Computed values

Nd3Cu3As4 (I-43d, No. 220) by r2SCAN+rVV10 -> bulk modulus K 93 GPa